Formula, Symmetry, System, Theory, Remark, Result
orthorhombic CaCu2O3, #59, "+1% (001) biaxial strain, out-of-plane dimension fixed", r²SCAN, -, "near-Fermi-level density of states (DOS, window half-width ≈ 0.4 eV) 0.284 states/eV per atom; energy relative to the unstrained structure 1.924 meV atom⁻¹; ⟨σ∥⟩ (tension positive) 2.452 GPa"
monoclinic Fe2Ni2PdPt2, #12, -, BEEF-vdW, doubtful: it includes the strain energy of another functional's geometry, E_form -0.09 eV per atom
wurtzite MgSe, P63mc, -0.75% uniaxial strain along [11-20], HSE06, -, mean lateral strain ε_lat 0.256 %
tetragonal Au6MgTa, #123, -, HSE06, -, "near-Fermi-level density of states (DOS, window half-width ≈ 0.2 eV) 0.415 states/eV per atom; Hill shear modulus 30.23 GPa; Young's modulus E in the Hill approximation 84.60 GPa; C11 161.8 GPa; C12 135.8 GPa; C13 125.5 GPa"
cubic Mg3P4Pd3, #215, -, MACE-MPA-0 (machine-learned potential), -, E_form -0.39 eV per atom
Cu2InGaTe4, I-42m, -, PET-OMat-S (machine-learned potential), -, E_form -0.28 eV per atom
rhombohedral CuFeO6P2, #146, -, PBEsol, -, E_form -1.34 eV per atom
Ca5N2SeS, Cm, -, GLLB-SC, -, average electron effective mass 0.37 mₑ
monoclinic F2H2Sn, #15, external pressure of 4 GPa, HSE06+D3, -, average electron effective mass 0.76 mₑ
tetragonal Ga2VZn, #119, uniaxially strained by +1.2% along [001], LAK, -, computed band gap 0.00 eV
Ru4Ni5, I4/mmm, on the lattice of Fe4Ni5, PBEsol, -, "near-Fermi-level density of states (DOS, window half-width ≈ 0.2 eV) 1.336 states/eV per atom; Hill shear modulus 174.4 GPa; Young's modulus E in the Hill approximation 458.7 GPa; C11 635.5 GPa; C12 226.1 GPa; C13 350.0 GPa"
rhombohedral BaCrO8S2, #148, -, r²SCAN, -, average volume per atom 12.9 Å³ per atom
trigonal Mg3Se4Te2Zn3, #156, -, PET-OMAD-S+D3(BJ) (machine-learned potential), -, lowest ω_opt(Γ) (< 0 if imaginary) 17.78 cm^-1
tetragonal MnZn, #123, same cell size and shape as MnAl, MACE-MPA-0 (machine-learned potential), doubtful: it relaxed to a cell whose proportions differ from the given one's by over 8%, C44 116.4 GPa; νH 0.286; longitudinal sound velocity vl (polycrystalline) 5.185 km s⁻¹; shear sound speed (polycrystalline) 2.838 km s⁻¹; Debye temperature from elastic wave velocities 397.1 K
monoclinic CoRh2Se6, #12, -, PET-OMat-S (machine-learned potential), -, lowest ω_opt(Γ) (< 0 if imaginary) 76.06 cm^-1
triclinic C18H10Cl2O2S2, #2, uniaxially strained by -1.2% along [100], PET-MAD-S 1.6+D3(BJ) (machine-learned potential), without LO-TO splitting, highest optical phonon frequency at Γ 3200 cm^-1
hexagonal GeRu, #194, B4-type starting model, r²SCAN, -, crystal density 7.848 g cm⁻³; average nearest-neighbour interatomic distance 2.409 Å; lattice parameter a 4.173 Å; length of lattice vector c 4.874 Å; shortest interatomic distance involving Ru 2.409 Å
WSnTe4, Cm, -, HSE12+SOC, -, "near-Fermi-level density of states (DOS, window half-width ≈ 0.2 eV) 0.343 states/eV per atom"
orthorhombic HgMg3S4, #25, -, r²SCAN, -, average electron effective mass 0.28 mₑ
orthorhombic IrS3Y4, #65, -, SevenNet-0 (machine-learned potential), without LO-TO splitting, highest optical phonon frequency at Γ 260 cm^-1
RbCaCl3, P4/mbm, -, PBEsol, -, average electron effective mass 0.41 mₑ
hexagonal AuCuFe2O4, #187, +2.4% (0001) biaxial strain, PBEsol+DMFT, -, computed band gap 2.42 eV
cubic I6Rb2Se, #225, -, HSEsol, -, average electron effective mass 0.22 mₑ
μ-phase Fe6Ta7, -, -, r²SCAN, -, total magnetic moment per atom 0.86 μB per atom